W(NH2)⁻ formation through loss of neutral NH2 in DEA to gaseous W(NH2)2 by r2SCAN-D4//ωB97X-D3(BJ) (remark: not checked against measurements; a ground state's spin is unsure) → minimum energy thermochemically required for the reaction at 0 K 3.50 eV
the reaction Al(CH3CH(CH2)CH3)2Br* → Al(CH3CH(CH2)CH3)2* + Br* on Al-terminated Al3Ti(110) by r2SCAN+rVV10//rev-vdW-DF2 (remark: the same calculation in rev-vdW-DF2 missed its lab check) → activation barrier relative to the adsorbed reactant 0.08 eV, ETS relative to the gas-phase reactant -1.46 eV
CH3-functionalized silicon (111) with a single Si-CH3 bond at each outermost atom, etch step (*Si)3Si(CH3) + H2O(g) + H2O(g) → (*Si)2Si(CH3)(OH) + *SiH + H2O(g) (H2O breaking the Si-Si back bond, with a second H2O as the proton's relay), 1.15 nm² cell by HSE06-D3(BJ)//r2SCAN+rVV10 with a CCSD(T) cluster correction (remark: r2SCAN+rVV10 missed its lab check on barriers; a higher saddle may lie on the way; the saddle covers only a later part of the step; the saddle covers only part of the step) → transition-state energy relative to the adsorbed products 2.83 eV
amorphous In-Ga oxide (In:Ga = 3:1), O atom (bonded to 2 In and 1 Ga; 1.97 Å from the defect) at an O vacancy holding one H (charge -1; as H on metal; the missing O was bonded to 1 In and 2 Ga; nearest metals Ga at 1.8 Å, In at 2.0 Å, Ga at 2.7 Å, Ga at 3.0 Å and Ga at 3.5 Å) by r2SCAN (remark: such values missed their lab check; a learned potential made the glass; it may ionize in a larger cell; metals trap two of the electrons, and in HSE06 such forms are almost never as stable as charge +1) → ¹⁷O NMR quadrupolar coupling parameter C_Q 5.47 MHz, asymmetry parameter of the nuclear quadrupole interaction 0.49
PtAl [P213], free-standing 0.98 nm thick (100) film, 8 atomic layers, both faces Al/Pt-terminated and cut 0.92 Å above the next Al/Pt layer, 300 K, current along the more conductive in-plane <100> axis by PBEsol + non-self-consistent spin-orbit coupling on rescaled r2SCAN geometries (remark: not checked against measurements) → ballistic conductance per unit width G/W 4.92 G₀/nm, specific ballistic conductance Gb/A 0.391 ×10¹⁵ S/m², bulk-normalized ballistic conductance per area 1.98, fraction of bulk conductivity at the same constant scattering time 1.81
gaseous SiH3OH by ωB97X-D3(BJ) → dipole moment μ 1.35 D
interstitial F at the Si-terminated CoSi2(111) ∥ N-terminated WC-prototype TaN(0001) coincidence interface, one solute atom per 0.86 nm², matched at 7:12 surface cells, rotated by 10.9°, TaN strained by -2.2% and -2.2% by RPBE (remark: the same calculation in r2SCAN missed its lab check; an idealized interface, with no sites tried inside the TaN; a lower structure may exist; the clean interface may be only metastable; the fracture surfaces are metastable; the conductor would break within itself first) → free-surface minus interface segregation energy per solute atom (Rice-Wang, negative = embrittling), with the solute on the TaN fracture surface -2.94 eV
non-crystalline SiO2 carrying 4.1 OH per nm² of surface, surface O atom (bonded to H and Si, and to Al of the adsorbate; 0.5 Å below the adsorbate-free surface's top heavy atom) beside the adsorbed product of the step O-H* + O-AlMeCl* → (O)2AlCl* + CH4 (earlier: AlMe2Cl monomer binds at O-H and loses Me as CH4), coverage 0.69 per nm² by HSE06 ΔSCF on r2SCAN+rVV10 geometries (remark: its lab check passed, but had no case like this; one small patch, and a learned potential made the glass; the surface is metastable, as it has a lower form; the product may have lower forms) → binding energy Eb of the oxygen 1s level with respect to the vacuum level of the surface without adsorbates (calibrated to one measured line) 540.41 eV, O 1s BE shift from the substrate signal 2.24 eV